{"formula": "a shorted capacitor of tetragonal (P4mm) PbZr0.5Ti0.5O3 (001) between Co-ended CoAl(001) electrodes", "case": "17 cation planes thick, ending in (Zr,Ti)O2, ordered alloy, CsCl-type CoAl strained to fit the film, abrupt single-domain model, at the interface that the polarization points toward", "xc": "r2SCAN+rVV10", "remark": "not checked against measurements", "distance between the film's outermost cation plane and the first electrode plane [Å]": 1.69, "first-layer buckling of the electrode [Å]": 0.00, "electrode Bader charge (half nearest the interface) [e/nm²]": -0.38, "average Bader charge per O atom in the film's outermost O layer [e]": -1.25, "maximum protrusion of film oxygen beyond the film's outermost cations [Å]": -0.28}
{"formula": "parallel-plate capacitor of wurtzite-type Zn0.67Mg0.33O(0001) with both Au(111) plates grounded", "case": "N = 8 cation planes, zigzag-chain ordering of the minority cation, face-centred cubic Au strained to the film, sharp interfaces, monodomain, P-tail interface", "xc": "r2SCAN+rVV10", "remark": "not checked against measurements; an electrode reconstructed", "distance between the film's outermost cation plane and the first electrode plane [Å]": 2.83, "first-layer buckling of the electrode [Å]": 0.21, "electrode Bader charge (half nearest the interface) [e/nm²]": 2.08, "average Bader charge per O atom in the film's outermost O layer [e]": -1.27, "maximum protrusion of film oxygen beyond the film's outermost cations [Å]": 0.56}
{"formula": "short-circuited Mo(110)/HfO2(001)/Mo(110) capacitor with a polar Pca2_1 film", "case": "8 cation planes thick, bcc Mo strained to fit the film, abrupt single-domain model, polarization counted from cubic fluorite, with 1/2 N added for each outermost cation at its top interface, polarized away from the top interface, at the interface that the polarization points away from", "xc": "r2SCAN+rVV10", "remark": "not checked against measurements", "distance between the film's outermost cation plane and the first electrode plane [Å]": 2.98, "first-layer buckling of the electrode [Å]": 0.34, "electrode Bader charge (half nearest the interface) [e/nm²]": 7.31, "average Bader charge per N atom in the film's outermost N layer [e]": -1.33, "average Bader charge per O atom in the film's outermost O layer [e]": -1.23, "maximum protrusion of film nitrogen beyond the film's outermost cations [Å]": 1.81}
{"formula": "parallel-plate capacitor of wurtzite-type AlN(0001) with both Pt(111) plates grounded", "case": "8 cation planes thick, fcc Pt strained to fit the film, abrupt single-domain model, with 1/3 N added for each outermost cation at its top interface, polarized toward the top interface, at the interface that the polarization points toward", "xc": "r2SCAN+rVV10", "remark": "not checked against measurements; an electrode reconstructed", "distance between the film's outermost cation plane and the first electrode plane [Å]": 2.74, "first-layer buckling of the electrode [Å]": 0.63, "electrode Bader charge (half nearest the interface) [e/nm²]": -2.40, "average Bader charge per N atom in the film's outermost N layer [e]": -2.04, "maximum protrusion of film nitrogen beyond the film's outermost cations [Å]": 1.71}